Relaxed structures from a DFT study of these cases:
- a 2-atom Pd cluster on α-cristobalite SiO2(101) with 2.4 OSiMe3 and 2.4 OH per nm²
- a single Pd adatom on α-cristobalite SiO2(101) with 2.4 OSiMe3 and 2.4 OH per nm²
- a 3-atom Pd cluster on α-cristobalite SiO2(101) with 2.4 OSiMe3 and 2.4 OH per nm²
- a 4-atom Pd cluster on α-cristobalite SiO2(101) with 2.4 OSiMe3 and 2.4 OH per nm²
- a 5-atom Pd cluster on α-cristobalite SiO2(101) with 2.4 OSiMe3 and 2.4 OH per nm²
- a 6-atom Pd cluster on α-cristobalite SiO2(101) with 2.4 OSiMe3 and 2.4 OH per nm²

They can include metastable forms and reference structures, such as a clean host or a free molecule. Learned potentials proposed many of the starting structures, and made any amorphous part.

A slab (C12H48O64Pd2Si36), relaxed in r2SCAN+rVV10 with the first 40 atoms held:
162
Lattice="12.8567 0 0 -2.0524 12.6918 0 0 0 30.6" pbc="T T F"
H 7.08 2.814 2
H 3.353 5.987 2
H -0.375 9.16 2
H 8.755 12.333 2
H 1.73 0.184 2.474
H 10.859 3.357 2.474
H 7.132 6.53 2.474
H 3.405 9.703 2.474
O 5.86 1.102 3.332
O 2.133 4.275 3.332
O 11.262 7.448 3.332
O 7.535 10.621 3.332
Si 6.589 2.542 3.355
Si 2.862 5.715 3.355
Si -0.866 8.888 3.355
Si 8.264 12.061 3.355
Si 2.254 0.294 3.843
O 9.266 0.518 3.774
Si 11.383 3.467 3.843
O 5.539 3.691 3.774
Si 7.656 6.64 3.843
O 1.812 6.864 3.774
Si 3.929 9.813 3.843
O 10.942 10.037 3.774
O 0 2.816 3.898
O 9.129 5.989 3.898
O 5.402 9.162 3.898
O 1.675 12.335 3.898
Si 5.232 0.017 4.345
O 2.383 1.84 4.29
Si 1.505 3.19 4.345
O 11.512 5.013 4.29
Si 10.634 6.363 4.345
O 7.785 8.186 4.29
Si 6.907 9.536 4.345
O 4.058 11.358 4.29
O 7.806 2.577 4.414
O 4.078 5.75 4.414
O 0.351 8.923 4.414
O 9.48 12.096 4.414
Si 9.101 1.724 4.831
Si 5.378 4.891 4.848
Si 1.649 8.069 4.834
O 10.412 2.668 4.868
O 6.681 5.846 4.865
O 2.956 9.017 4.866
Si 10.779 11.231 4.851
O -0.78 12.197 4.868
O 5.27 0.644 5.835
O 10.676 6.998 5.831
O 6.934 10.173 5.839
O 1.523 3.781 5.864
O 8.856 1.136 6.307
O 5.202 4.29 6.335
O 1.433 7.453 6.303
O 10.616 10.587 6.324
O 9.674 5.039 7.231
O 5.895 8.232 7.221
Si 4.866 0.215 7.342
Si 10.279 6.537 7.325
Si 6.526 9.714 7.334
O 2.162 11.43 7.26
O 0.518 1.905 7.385
Si 1.165 3.387 7.394
O 11.105 0.588 7.558
O 3.672 6.893 7.608
Si 9.602 1.151 7.729
O 7.417 3.771 7.714
Si 2.187 7.514 7.726
Si 5.907 4.338 7.791
O -0.057 10.062 7.786
Si -1.57 10.618 7.799
O 3.794 1.263 7.934
O 9.151 7.521 7.93
O 0.061 4.389 8.026
O 5.419 10.7 7.982
Si 12.545 0.827 8.234
Si 5.128 7.223 8.229
O 6.176 0.254 8.286
Si 8.909 4.055 8.266
O 11.573 6.61 8.283
O 2.301 9.027 8.277
O 7.811 9.746 8.308
Si 1.449 10.413 8.301
O -1.542 12.151 8.314
O 9.706 2.645 8.354
O 2.46 3.449 8.351
O 5.978 5.857 8.352
O 8.787 0.197 8.724
O 1.325 6.619 8.743
O 5.053 3.43 8.803
O 10.387 9.705 8.782
Si 3.697 2.555 8.902
Si -0.038 5.765 8.872
Si 9.021 8.838 8.869
Si 5.346 12.062 8.859
O 5.037 7.844 9.724
O 12.326 1.304 9.803
O 8.945 4.663 9.768
H 4.628 8.708 9.83
O 1.503 11.065 9.77
H 8.523 5.512 9.932
H 11.772 2.071 9.986
H -0.236 8.548 10.185
H 0.666 11.004 10.323
O 3.501 2.144 10.43
O 8.745 8.372 10.373
O 5.165 11.744 10.424
H 7.952 2.146 10.516
O -0.236 5.51 10.452
H 6.243 1.929 10.902
H 11.097 8.125 11.003
C -0.684 8.238 11.135
H 2.239 7.747 11.221
Pd -1.119 10.631 11.237
H 7.985 12.665 11.185
Pd 0.923 0.555 11.253
C 7.258 1.792 11.281
H 6.369 9.863 11.416
H 0.802 3.272 11.459
H 2.524 6.043 11.529
Si 7.621 0.021 11.729
H 7.231 5.98 11.724
Si 0.093 6.62 11.659
C 1.93 6.903 11.841
Si 8.196 8.252 11.934
Si 2.949 2.024 11.98
H 5.734 8.334 12.015
H -0.441 8.983 11.951
H 7.381 2.449 12.147
C 6.535 9.063 12.138
H -0.258 11.994 12.137
H 1.467 12.345 12.11
C 7.392 12.55 12.097
H 8.945 5.87 12.161
C 1.515 3.192 12.283
C 8.027 6.437 12.322
C 2.652 0.22 12.457
H 1.904 4.197 12.469
H 7.656 11.592 12.546
H 9.826 10 12.648
H 9.757 0.643 12.792
H 4.681 3.607 12.761
H 2.19 7.137 12.877
H 3.472 12.243 12.956
H 5.166 1.952 13.146
C 4.316 2.633 13.101
H 11.092 5.806 13.067
C 9.44 9.057 13.066
H 6.456 9.493 13.139
H 0.965 2.882 13.176
C -0.697 5.98 13.214
C 4.537 12.121 13.159
H 10.302 8.417 13.26
H 7.743 6.312 13.371
H 4.716 11.062 13.352
H 2.577 0.123 13.543
H -0.245 5.04 13.532
H -0.582 6.701 14.028
H 8.975 9.286 14.029
H 3.932 2.756 14.117
H 4.772 12.676 14.071

A slab (C12H48O64Pd2Si36), relaxed in r2SCAN+rVV10 with the first 40 atoms held:
162
Lattice="12.8567 0 0 -2.0524 12.6918 0 0 0 30.6" pbc="T T F"
H 7.08 2.814 2
H 3.353 5.987 2
H -0.375 9.16 2
H 8.755 12.333 2
H 1.73 0.184 2.474
H 10.859 3.357 2.474
H 7.132 6.53 2.474
H 3.405 9.703 2.474
O 5.86 1.102 3.332
O 2.133 4.275 3.332
O 11.262 7.448 3.332
O 7.535 10.621 3.332
Si 6.589 2.542 3.355
Si 2.862 5.715 3.355
Si -0.866 8.888 3.355
Si 8.264 12.061 3.355
Si 2.254 0.294 3.843
O 9.266 0.518 3.774
Si 11.383 3.467 3.843
O 5.539 3.691 3.774
Si 7.656 6.64 3.843
O 1.812 6.864 3.774
Si 3.929 9.813 3.843
O 10.942 10.037 3.774
O 0 2.816 3.898
O 9.129 5.989 3.898
O 5.402 9.162 3.898
O 1.675 12.335 3.898
Si 5.232 0.017 4.345
O 2.383 1.84 4.29
Si 1.505 3.19 4.345
O 11.512 5.013 4.29
Si 10.634 6.363 4.345
O 7.785 8.186 4.29
Si 6.907 9.536 4.345
O 4.058 11.358 4.29
O 7.806 2.577 4.414
O 4.078 5.75 4.414
O 0.351 8.923 4.414
O 9.48 12.096 4.414
Si 9.105 1.724 4.827
Si 5.375 4.888 4.848
Si 1.651 8.069 4.839
O 10.409 2.676 4.866
O 6.68 5.843 4.867
O 2.956 9.019 4.865
Si 10.777 11.236 4.856
O -0.774 12.189 4.865
O 5.32 0.629 5.834
O 1.525 3.816 5.844
O 10.658 6.995 5.837
O 6.904 10.158 5.845
O 8.901 1.102 6.292
O 5.175 4.255 6.32
O 1.449 7.476 6.32
O 10.574 10.66 6.353
O 2.063 11.46 7.23
Si 4.808 0.227 7.306
O 0.426 1.935 7.277
Si 1.085 3.409 7.343
O 9.515 5.151 7.267
Si 10.198 6.614 7.34
O 5.838 8.298 7.328
Si 6.466 9.782 7.359
O 11.08 0.566 7.727
Si 9.598 1.198 7.736
O 3.624 6.936 7.737
O 3.703 1.313 7.755
O 7.333 3.699 7.779
Si 5.839 4.32 7.793
Si 2.139 7.554 7.777
O -0.138 10.103 7.795
Si -1.632 10.711 7.836
O -0.014 4.436 7.942
O 9.133 7.687 7.896
O 5.377 10.832 7.936
O 9.722 2.728 8.241
Si 12.551 0.917 8.301
O 2.348 3.46 8.348
Si 8.83 4.081 8.261
O 5.936 5.846 8.298
O 11.477 6.625 8.325
Si 5.11 7.239 8.31
O 2.198 9.068 8.335
O 7.746 9.868 8.336
Si 1.366 10.448 8.29
O 6.022 0.277 8.371
O -1.522 12.233 8.39
O 8.665 0.357 8.73
Si 3.594 2.538 8.801
O 4.942 3.431 8.804
Si -0.113 5.773 8.848
O 1.234 6.654 8.758
Si 8.961 8.958 8.884
O 10.314 9.846 8.85
Si 5.276 12.15 8.867
O 8.848 4.732 9.746
O 12.505 1.543 9.803
O 5.11 7.882 9.79
O 1.394 11.079 9.785
H 12.18 2.445 9.895
H 1.043 11.968 9.9
O 3.346 1.889 10.248
H 8.162 4.435 10.358
O -0.277 5.407 10.415
O 8.652 8.488 10.387
H -0.109 8.559 10.403
H 4.708 7.321 10.506
O 5.181 11.872 10.454
H 7.203 2.151 10.663
H 8.961 2.135 10.804
H 8.25 12.296 10.79
H 11.116 8.12 10.902
H 2.311 6.58 11.105
H 6.957 6.145 11.238
C -0.699 8.139 11.222
C 8.036 1.85 11.308
H 6.028 9.645 11.382
Si 8.032 0.003 11.663
H 1.56 3.793 11.736
Si -0.06 6.459 11.689
C 7.766 12.176 11.762
Si 3.222 1.995 11.883
H 4.484 3.973 11.93
H 8.633 5.788 11.931
Pd 3.949 5.911 11.854
Si 8.015 8.2 11.874
H 0.793 2.251 12.127
H 5.617 2.412 12.116
Pd 6.205 4.64 12.067
C 7.711 6.353 12.065
C 1.765 6.677 12.09
H -0.616 8.832 12.063
H 7.903 11.146 12.085
H 7.971 2.424 12.24
C 6.391 9.045 12.215
H 2.052 12.386 12.181
C 1.659 2.884 12.333
H 0.29 12.419 12.263
H 5.623 8.288 12.419
H 10.35 0.129 12.469
C 4.731 2.951 12.468
H 1.925 7.683 12.486
C 3.25 0.264 12.554
H 2.085 5.934 12.845
H 10.841 5.586 12.927
H 9.655 9.694 12.978
C 11.908 5.7 13.135
H 7.31 6.24 13.088
H 6.473 9.678 13.1
H 10.136 8.009 13.159
C 9.28 8.683 13.154
C 5.044 12.349 13.237
H 6.203 0.282 13.311
H -0.544 4.708 13.348
H 4.724 11.307 13.286
H 1.645 3.163 13.39
H 3.294 0.265 13.646
H 4.734 3.065 13.553
H -0.841 6.309 14.036
H 8.827 8.661 14.149
H 5.665 12.557 14.113

A slab (C12H48O64Pd2Si36), relaxed in r2SCAN+rVV10 with the first 40 atoms held:
162
Lattice="12.8567 0 0 -2.0524 12.6918 0 0 0 30.6" pbc="T T F"
H 7.08 2.814 2
H 3.353 5.987 2
H -0.375 9.16 2
H 8.755 12.333 2
H 1.73 0.184 2.474
H 10.859 3.357 2.474
H 7.132 6.53 2.474
H 3.405 9.703 2.474
O 5.86 1.102 3.332
O 2.133 4.275 3.332
O 11.262 7.448 3.332
O 7.535 10.621 3.332
Si 6.589 2.542 3.355
Si 2.862 5.715 3.355
Si -0.866 8.888 3.355
Si 8.264 12.061 3.355
Si 2.254 0.294 3.843
O 9.266 0.518 3.774
Si 11.383 3.467 3.843
O 5.539 3.691 3.774
Si 7.656 6.64 3.843
O 1.812 6.864 3.774
Si 3.929 9.813 3.843
O 10.942 10.037 3.774
O 0 2.816 3.898
O 9.129 5.989 3.898
O 5.402 9.162 3.898
O 1.675 12.335 3.898
Si 5.232 0.017 4.345
O 2.383 1.84 4.29
Si 1.505 3.19 4.345
O 11.512 5.013 4.29
Si 10.634 6.363 4.345
O 7.785 8.186 4.29
Si 6.907 9.536 4.345
O 4.058 11.358 4.29
O 7.806 2.577 4.414
O 4.078 5.75 4.414
O 0.351 8.923 4.414
O 9.48 12.096 4.414
Si 9.098 1.724 4.833
Si 1.65 8.069 4.833
Si 10.78 11.24 4.836
O 10.412 2.665 4.866
Si 5.374 4.887 4.858
O 6.681 5.842 4.866
O 2.957 9.017 4.864
O -0.774 12.193 4.865
O 5.293 0.622 5.843
O 10.677 6.97 5.846
O 1.555 3.809 5.851
O 6.933 10.137 5.858
O 8.828 1.143 6.308
O 5.18 4.291 6.35
O 1.438 7.455 6.302
O 10.586 10.621 6.308
O 0.568 1.817 7.183
O 9.629 4.986 7.204
Si 4.94 0.148 7.349
Si 1.174 3.31 7.342
Si 10.279 6.463 7.327
O 5.969 8.169 7.286
O 2.314 11.333 7.28
Si 6.583 9.661 7.366
O 11.107 0.623 7.468
O 3.685 6.923 7.624
O -0.016 10.172 7.642
Si 9.604 1.147 7.715
O 7.362 3.735 7.745
Si 2.172 7.469 7.734
Si -1.55 10.628 7.749
Si 5.847 4.288 7.828
O 3.82 1.141 7.946
O 0.04 4.259 8.01
O 9.163 7.442 7.966
O 5.48 10.628 8.054
Si 12.534 0.892 8.16
O 6.255 0.217 8.285
O 2.434 3.319 8.344
Si 8.861 4.032 8.269
O 11.572 6.484 8.292
Si 5.136 7.2 8.283
O 7.898 9.706 8.306
Si 1.459 10.392 8.287
O -1.632 12.15 8.348
O 9.656 2.626 8.374
O 5.909 5.792 8.433
O 2.213 8.957 8.357
O 8.857 0.137 8.709
O 1.34 6.477 8.683
O 10.504 9.603 8.69
O 4.993 3.345 8.821
Si 3.661 2.426 8.913
Si -0.029 5.641 8.861
Si 9.117 8.797 8.852
Si 5.414 12.021 8.882
O 12.385 1.546 9.635
H 11.99 2.423 9.704
O 8.902 4.685 9.755
O 5.043 7.833 9.776
O 1.417 11.045 9.757
H 8.52 5.561 9.867
H 4.661 8.713 9.863
H 0.498 11.193 10.141
O 3.397 1.943 10.417
H 7.737 2.178 10.381
O -0.18 5.363 10.441
O 8.94 8.395 10.388
H 0.856 8.442 10.535
Pd -1.465 11.656 10.528
O 5.244 11.754 10.461
H 6.088 1.855 10.913
H 2.791 6.083 10.925
H -0.863 8.272 10.881
H 10.08 0.269 11.125
C 7.135 1.819 11.218
C 0.14 8.091 11.28
H 0.989 3.353 11.524
Si 7.67 0.108 11.717
Si 0.436 6.298 11.691
H 6.84 10.089 11.669
H -0.154 12.358 11.727
H 0.437 1.736 11.949
C 2.265 5.993 11.878
C 9.508 0.13 12.046
Si 2.884 1.8 11.98
H 7.274 2.532 12.035
Si 8.706 8.502 12.012
H 10.311 10.362 12.029
H 6.267 8.473 12.053
C 1.178 2.505 12.182
H 9.597 6.198 12.204
H 0.262 8.738 12.156
H 2.474 5.007 12.294
C 7.022 9.222 12.305
H 1.569 12.074 12.333
H 7.845 6.233 12.374
H 7.822 11.918 12.534
C 0.682 12.683 12.498
H 2.693 6.735 12.559
C 8.768 6.754 12.645
H 9.743 0.973 12.703
H 4.417 3.626 12.668
C 10.057 9.564 12.812
Pd -0.963 11.092 12.936
H 10.921 8.93 13.049
H 3.611 12.225 13.048
H 5.055 2.055 13.148
C 4.141 2.646 13.064
H 1.023 2.829 13.215
C 4.689 12.181 13.205
C -0.438 5.797 13.256
H 11.398 6.175 13.306
H 6.876 9.52 13.346
H -0.478 4.711 13.354
H 4.951 11.143 13.424
H 0.386 12.687 13.567
H 8.865 6.705 13.732
H 9.653 10.015 13.724
H 6.977 0.089 14.088
H 3.741 2.787 14.071
H 0.104 6.191 14.12

A slab (C12H48O64Pd2Si36), relaxed in r2SCAN+rVV10 with the first 40 atoms held:
162
Lattice="12.8567 0 0 -2.0524 12.6918 0 0 0 30.6" pbc="T T F"
H 7.08 2.814 2
H 3.353 5.987 2
H -0.375 9.16 2
H 8.755 12.333 2
H 1.73 0.184 2.474
H 10.859 3.357 2.474
H 7.132 6.53 2.474
H 3.405 9.703 2.474
O 5.86 1.102 3.332
O 2.133 4.275 3.332
O 11.262 7.448 3.332
O 7.535 10.621 3.332
Si 6.589 2.542 3.355
Si 2.862 5.715 3.355
Si -0.866 8.888 3.355
Si 8.264 12.061 3.355
Si 2.254 0.294 3.843
O 9.266 0.518 3.774
Si 11.383 3.467 3.843
O 5.539 3.691 3.774
Si 7.656 6.64 3.843
O 1.812 6.864 3.774
Si 3.929 9.813 3.843
O 10.942 10.037 3.774
O 0 2.816 3.898
O 9.129 5.989 3.898
O 5.402 9.162 3.898
O 1.675 12.335 3.898
Si 5.232 0.017 4.345
O 2.383 1.84 4.29
Si 1.505 3.19 4.345
O 11.512 5.013 4.29
Si 10.634 6.363 4.345
O 7.785 8.186 4.29
Si 6.907 9.536 4.345
O 4.058 11.358 4.29
O 7.806 2.577 4.414
O 4.078 5.75 4.414
O 0.351 8.923 4.414
O 9.48 12.096 4.414
Si 9.106 1.727 4.825
Si 1.646 8.067 4.842
O 10.411 2.675 4.866
Si 5.375 4.891 4.851
O 6.68 5.846 4.864
O 2.955 9.015 4.867
Si 10.776 11.234 4.86
O -0.774 12.186 4.866
O 1.556 3.833 5.829
O 10.714 6.994 5.826
O 5.289 0.595 5.851
O 6.908 10.155 5.85
O 8.883 1.125 6.294
O 5.179 4.296 6.339
O 1.394 7.49 6.323
O 10.572 10.666 6.368
O 0.335 1.995 7.204
O 9.364 5.265 7.227
Si 4.724 0.259 7.324
Si 1.033 3.451 7.306
Si 10.166 6.67 7.306
O 5.637 8.359 7.252
Si 6.374 9.795 7.335
O 1.906 11.522 7.293
O 3.673 1.412 7.726
O 9.183 7.866 7.739
O 11.009 0.623 7.782
Si 9.533 1.281 7.753
Si 5.783 4.401 7.838
O -0.07 4.52 7.806
O 3.508 6.927 7.774
Si 2.032 7.572 7.801
O 7.277 3.794 7.889
Si -1.706 10.784 7.875
O 5.333 10.908 7.884
O -0.246 10.106 7.963
O 9.677 2.822 8.216
Si 12.502 1.01 8.288
Si 8.797 4.179 8.288
O 5.87 5.944 8.323
Si 4.991 7.298 8.293
O 2.135 9.099 8.334
O -1.554 12.326 8.347
O 5.92 0.277 8.414
O 2.241 3.484 8.375
O 11.369 6.621 8.377
O 7.573 9.769 8.408
Si 1.286 10.476 8.369
O 8.555 0.479 8.737
Si 3.524 2.599 8.816
O 4.833 3.551 8.828
Si -0.199 5.761 8.835
O 1.108 6.712 8.796
Si 8.872 8.945 8.902
O 10.113 10.047 8.918
Si 5.218 12.196 8.861
O 12.518 1.687 9.759
O 8.967 4.725 9.8
O 4.99 7.867 9.809
H 12.238 2.603 9.869
O 1.407 11.062 9.875
H 8.57 5.567 10.05
H 4.628 8.738 9.992
H 1.163 11.978 10.043
Pd 9.033 11.565 10.246
O 3.305 1.925 10.252
O -0.353 5.213 10.34
O 8.64 8.147 10.272
O 5.178 11.816 10.431
H 7.99 2.324 10.723
H -0.127 8.311 10.738
H 10.105 0.537 10.808
H 6.318 1.873 11.048
H 11.035 7.889 11.001
H 6.769 6.098 11.188
H 6.328 9.85 11.324
C 7.339 1.81 11.433
C -0.821 7.827 11.432
H 2.152 6.457 11.589
Si 7.851 0.036 11.692
H 0.958 3.249 11.725
C 7.678 12.679 11.699
H 3.9 4.531 11.768
Si -0.279 6.078 11.774
Si 3.173 2.171 11.891
Si 8.049 8.137 11.875
H 8.048 11.582 11.852
C 7.451 6.352 12.007
H 0.796 1.54 12.114
H 8.241 5.6 12.059
C 6.48 9.132 12.13
H 4.732 0.277 12.246
H 5.264 3.492 12.157
H 5.602 8.483 12.183
C 1.384 2.437 12.317
C 4.202 3.654 12.346
H -0.822 8.423 12.349
Pd 9.448 10.074 12.293
H 7.379 2.368 12.373
C 1.477 6.137 12.387
H 1.01 12.475 12.516
H 10.139 0.513 12.565
H 10.456 5.091 12.574
C 3.779 0.595 12.672
H 1.828 5.179 12.769
H 6.871 6.259 12.93
C 11.479 5.148 12.952
H 11.847 4.125 13.065
H 6.554 9.694 13.062
H 4.483 11.186 13.124
H 1.559 6.869 13.196
H 9.943 7.327 13.331
C 5.121 12.054 13.295
H 1.272 2.691 13.375
H 4.084 3.904 13.404
C 9.239 8.154 13.412
H 6.581 0.117 13.815
H 3.914 0.705 13.751
H 9.854 9.033 13.795
H 11.457 5.605 13.944
H 5.928 11.746 13.962
H 8.55 7.953 14.238

A slab (C12H48O64Pd2Si36), relaxed in r2SCAN+rVV10 with the first 40 atoms held:
162
Lattice="12.8567 0 0 -2.0524 12.6918 0 0 0 30.6" pbc="T T F"
H 7.08 2.814 2
H 3.353 5.987 2
H -0.375 9.16 2
H 8.755 12.333 2
H 1.73 0.184 2.474
H 10.859 3.357 2.474
H 7.132 6.53 2.474
H 3.405 9.703 2.474
O 5.86 1.102 3.332
O 2.133 4.275 3.332
O 11.262 7.448 3.332
O 7.535 10.621 3.332
Si 6.589 2.542 3.355
Si 2.862 5.715 3.355
Si -0.866 8.888 3.355
Si 8.264 12.061 3.355
Si 2.254 0.294 3.843
O 9.266 0.518 3.774
Si 11.383 3.467 3.843
O 5.539 3.691 3.774
Si 7.656 6.64 3.843
O 1.812 6.864 3.774
Si 3.929 9.813 3.843
O 10.942 10.037 3.774
O 0 2.816 3.898
O 9.129 5.989 3.898
O 5.402 9.162 3.898
O 1.675 12.335 3.898
Si 5.232 0.017 4.345
O 2.383 1.84 4.29
Si 1.505 3.19 4.345
O 11.512 5.013 4.29
Si 10.634 6.363 4.345
O 7.785 8.186 4.29
Si 6.907 9.536 4.345
O 4.058 11.358 4.29
O 7.806 2.577 4.414
O 4.078 5.75 4.414
O 0.351 8.923 4.414
O 9.48 12.096 4.414
Si 9.106 1.723 4.828
Si 1.65 8.067 4.835
Si 10.778 11.238 4.85
O 10.408 2.675 4.865
Si 5.374 4.891 4.858
O 6.681 5.843 4.863
O 2.953 9.021 4.865
O -0.774 12.191 4.864
O 5.26 0.635 5.845
O 1.536 3.829 5.832
O 10.704 6.966 5.839
O 6.926 10.133 5.854
O 8.899 1.093 6.29
O 1.435 7.452 6.303
O 10.565 10.665 6.343
O 5.169 4.32 6.357
O 0.179 2.104 7.232
Si 4.656 0.341 7.315
Si 0.935 3.535 7.299
O 9.22 5.331 7.264
Si 10.058 6.712 7.292
O 5.598 8.426 7.334
Si 6.355 9.852 7.342
O 1.82 11.622 7.255
O 9.084 7.955 7.608
O 3.636 1.513 7.743
O -0.093 4.703 7.729
Si 9.481 1.328 7.77
Si 2.02 7.641 7.792
Si -1.722 10.831 7.848
O 5.341 11.043 7.757
O 10.928 0.634 7.938
Si 5.712 4.458 7.879
O 3.473 6.963 7.923
O 7.182 3.795 7.992
O -0.261 10.156 7.96
O 9.637 2.892 8.113
O 2.173 9.199 8.177
Si 12.443 1.048 8.307
Si 8.709 4.203 8.309
O 5.848 6.003 8.334
Si 1.267 10.526 8.31
O -1.579 12.388 8.262
O 5.827 0.304 8.435
O 2.105 3.513 8.413
O 11.203 6.66 8.434
Si 4.971 7.363 8.393
O 7.542 9.872 8.446
O 8.439 0.618 8.767
Si -0.275 5.897 8.809
O 0.971 6.925 8.781
Si 8.886 9.038 8.788
Si 5.162 12.256 8.805
Si 3.423 2.676 8.85
O 4.705 3.662 8.864
O 10.128 10.073 8.858
O 12.416 1.709 9.79
O 8.793 4.722 9.843
O 1.32 11.088 9.833
O 4.873 8.004 9.866
H 0.38 2.082 10.125
H 9.663 4.933 10.195
O 8.756 8.245 10.178
O 3.136 2.076 10.309
O -0.379 5.349 10.321
H 2.163 11.044 10.293
O 5.12 11.755 10.341
H 8.226 12.462 10.427
H 5.594 8.037 10.515
H 2.712 6.209 10.661
H 2.542 4.484 10.995
H 5.111 0.109 11.117
H 7.947 10.872 11.131
H -0.684 12.369 11.135
H 8.562 1.999 11.179
H 0.492 8.173 11.25
C 7.832 11.968 11.315
C 2.324 5.481 11.376
H 6.876 1.816 11.643
Si 6.013 12.313 11.626
Si 0.51 5.744 11.683
H 10.389 6.421 11.678
Si 3.07 1.355 11.797
C 7.888 1.462 11.85
Si 8.661 8.181 11.823
H 6.037 6.324 11.905
C 4.536 0.227 12.034
C 1.492 0.378 11.964
H 0.593 0.993 12.034
H 8.796 5.779 12.13
C 0.234 7.539 12.102
H 8.411 12.347 12.172
H 2.886 5.605 12.305
C 9.506 6.593 12.296
H -0.795 7.757 12.383
H 2.171 11.93 12.378
H 4.707 7.277 12.599
Pd 9.149 10.278 12.584
H -0.042 3.564 12.718
C 5.769 7.033 12.69
H 5.207 0.64 12.79
Pd 6.797 8.8 12.773
H 5.058 10.36 12.777
H 8.138 1.753 12.874
H 0.877 7.833 12.936
H -0.497 12.482 12.886
H 4.043 3.293 12.99
C -0.149 4.612 13.008
C 3.161 2.661 13.12
C 5.443 11.335 13.115
H 2.287 3.308 13.152
H 11.646 4.797 13.179
H 9.794 6.59 13.347
H 5.971 6.574 13.662
H 11.252 9.321 13.724
H 4.631 11.819 13.659
H 6.265 11.175 13.822
H 0.373 4.753 13.957
H 3.247 2.168 14.093
C 10.224 9.45 14.07
H 9.862 8.526 14.515
H 10.179 10.248 14.821

A slab (C12H48O64Pd2Si36), relaxed in PBEsol with the first 40 atoms held:
162
Lattice="12.8567 0 0 -2.0524 12.6918 0 0 0 30.6" pbc="T T F"
H 7.08 2.814 2
H 3.353 5.987 2
H -0.375 9.16 2
H 8.755 12.333 2
H 1.73 0.184 2.474
H 10.859 3.357 2.474
H 7.132 6.53 2.474
H 3.405 9.703 2.474
O 5.86 1.102 3.332
O 2.133 4.275 3.332
O 11.262 7.448 3.332
O 7.535 10.621 3.332
Si 6.589 2.542 3.355
Si 2.862 5.715 3.355
Si -0.866 8.888 3.355
Si 8.264 12.061 3.355
Si 2.254 0.294 3.843
O 9.266 0.518 3.774
Si 11.383 3.467 3.843
O 5.539 3.691 3.774
Si 7.656 6.64 3.843
O 1.812 6.864 3.774
Si 3.929 9.813 3.843
O 10.942 10.037 3.774
O 0 2.816 3.898
O 9.129 5.989 3.898
O 5.402 9.162 3.898
O 1.675 12.335 3.898
Si 5.232 0.017 4.345
O 2.383 1.84 4.29
Si 1.505 3.19 4.345
O 11.512 5.013 4.29
Si 10.634 6.363 4.345
O 7.785 8.186 4.29
Si 6.907 9.536 4.345
O 4.058 11.358 4.29
O 7.806 2.577 4.414
O 4.078 5.75 4.414
O 0.351 8.923 4.414
O 9.48 12.096 4.414
Si 9.107 1.723 4.841
Si 1.653 8.068 4.849
O 10.416 2.676 4.884
Si 5.378 4.887 4.857
O 6.686 5.845 4.884
O 2.962 9.02 4.882
Si 10.779 11.234 4.869
O -0.768 12.191 4.881
O 5.315 0.63 5.847
O 1.519 3.812 5.857
O 10.663 6.981 5.853
O 6.918 10.155 5.855
O 8.893 1.11 6.319
O 5.173 4.249 6.334
O 1.443 7.479 6.34
O 10.579 10.66 6.376
Si 4.844 0.211 7.338
O 0.475 1.915 7.32
O 9.581 5.115 7.331
O 5.884 8.272 7.344
O 2.101 11.439 7.255
Si 1.119 3.4 7.377
Si 10.241 6.594 7.373
Si 6.502 9.765 7.378
O 11.109 0.558 7.699
O 3.656 6.931 7.707
Si 9.618 1.184 7.76
O 3.728 1.274 7.84
O 7.366 3.689 7.754
Si 5.867 4.311 7.8
Si 2.167 7.551 7.789
O -0.117 10.096 7.808
O 9.157 7.649 7.949
Si -1.618 10.7 7.865
O 0.017 4.411 8.02
O 5.401 10.8 7.972
Si 12.562 0.908 8.336
O 9.746 2.705 8.312
Si 8.845 4.061 8.314
O 5.966 5.833 8.328
O 11.537 6.636 8.348
Si 5.13 7.228 8.331
Si 1.386 10.442 8.326
O 6.077 0.27 8.39
O 2.408 3.469 8.358
O 2.225 9.06 8.378
O 7.789 9.857 8.356
O -1.511 12.217 8.45
O 8.724 0.315 8.778
O 5.001 3.414 8.838
O 1.3 6.637 8.799
Si 3.637 2.537 8.854
Si -0.065 5.774 8.904
Si 8.987 8.932 8.932
O 10.351 9.817 8.895
Si 5.317 12.121 8.911
O 12.466 1.532 9.843
O 8.809 4.693 9.812
O 5.096 7.865 9.816
O 1.404 11.069 9.831
H 12.105 2.434 9.898
H 1.043 11.967 9.932
O 3.382 1.95 10.335
H 8.037 4.459 10.371
O 8.664 8.474 10.444
O -0.237 5.452 10.488
H 4.708 7.276 10.542
H -0.025 8.651 10.519
O 5.2 11.828 10.5
H 7.123 2.109 10.773
H 8.899 2.103 10.857
H 11.184 8.184 11.003
H 8.272 12.263 11
H 2.408 6.556 11.115
H 6.959 6.133 11.336
C -0.622 8.199 11.328
C 7.985 1.814 11.397
H 6.014 9.625 11.49
Si 0.033 6.514 11.758
Si 5.943 12.661 11.753
H 1.63 3.945 11.906
Si 8.027 8.174 11.941
C 7.723 12.143 11.947
Si 3.264 2.098 11.975
H 4.488 4.121 12.008
H 8.687 5.746 11.975
Pd 4.007 6.013 12.006
H 0.825 2.361 12.085
C 1.875 6.761 12.108
H 5.664 2.517 12.246
Pd 6.228 4.697 12.205
C 7.763 6.316 12.152
H -0.541 8.87 12.198
H 7.95 2.395 12.337
C 6.366 8.95 12.282
H 7.824 11.101 12.281
H 2.077 12.468 12.296
C 1.685 2.968 12.413
H 2.02 7.816 12.392
H 5.606 8.145 12.38
H 0.302 12.54 12.409
C 4.764 3.077 12.572
H 10.264 0.097 12.696
C 3.287 0.373 12.679
H 2.195 6.092 12.952
H 9.59 9.754 13.049
H 10.954 5.699 13.083
C -0.813 5.754 13.234
H 7.399 6.221 13.204
H 10.188 8.084 13.187
C 9.283 8.709 13.213
H 6.395 9.498 13.237
H 6.059 0.13 13.316
C 4.964 12.279 13.294
H -0.442 4.731 13.405
H 4.742 11.202 13.36
H 1.609 3.133 13.501
H 4.723 3.19 13.667
H 3.347 0.394 13.78
H -0.622 6.344 14.146
H 8.844 8.637 14.221
H 5.535 12.567 14.192
